First-principles data

With DFT-PBE, we obtain for Li<sub>2</sub>PbGeS<sub>4</sub> (C2/m) a formation energy of -0.64 eV per atom.

Calculations on Zn<sub>3</sub>PAs (Pmm2) with DFT-PBEsol yield a formation energy of -0.08 eV per atom.

Calculations on GaGe<sub>2</sub>InTe<sub>5</sub> (P3m1) with optB86b-vdW (remark: doubtful: it includes the strain energy of another functional's geometry) yield a formation energy of -0.17 eV per atom.

With DFT-PBE, we obtain for V<sub>2</sub>CuSi<sub>4</sub> (Cmcm) a formation energy of -0.31 eV per atom.

Measurements on CoSi2 (Fm-3m) find a formation enthalpy of -102.8 kJ/mol. Calculations on CoSi2 (Cmce) with DFT-PBE yield a formation energy of -0.37 eV per atom.

With DFT-PBE, we obtain for RuNi (P3m1) a formation energy of 0.14 eV per atom.

Calculations on In4NSb3 (P-4m2) with DFT (LDA) yield a formation energy of 0.09 eV per atom.

Calculations on WVO<sub>4</sub> (Pmma) with DFT-PBE yield a formation energy of -1.99 eV per atom.